Crystal & Symmetry & System & Theory & Remark & Substitutional energy [eV] \\
\hline
Pb₂S₃Se₃Sn₄ & P2/m, no. 10 & indium substitutional on tin (site 1 of 2), 1 in every 8 substituted & DFT (LDA) & doubtful: it includes the strain energy of another functional's geometry & 0.03 \\
Al₃MnSc₃Si₂ & P31m, no. 157 & antimony substitutional on silicon, 1 in every 6 substituted & optB88-vdW & not the ground state; doubtful: it includes the strain energy of another functional's geometry & 0.55 \\